DFT results

Q: What does r²SCAN give for Cl replacing Te (next to 2 Ba, 1 Ca and 3 Sr) in BaSr2CaTe4 in P2/m, monoclinic (1 out of 16)?
A: The substitution energy E_sub is -0.10 eV.

Task: estimate the r²SCAN result for Au substituting for Mg in MgZn5SeTe5 in P3m1 (1 in 4).
Answer: substitution energy E_sub 3.44 eV